First-principles data

r2SCAN+rVV10 predicts that the band of the skeletal bend at N bonded to two C, Hf and Zn (mixed with the skeletal bend at Hf bonded to three N and O; Zn-N stretch of N bonded to two C, Hf and Zn; one mode per cell) at the reacting site after the step Zn-O-H* + Hf(NMe2)4 → Zn-O-Hf(NMe2)3* + HNMe2 (earlier: ZnMe2 binds at O-H and loses Me as CH4, then H2O replaces the grafted group's Me with OH, releasing CH4) on α-cristobalite SiO2(101) with 4.9 single silanols per nm² (1.6 nm² cell) (remark: not checked against measurements; the product may have lower forms) has an out-of-plane IR intensity per cell of 3.6 km/mol.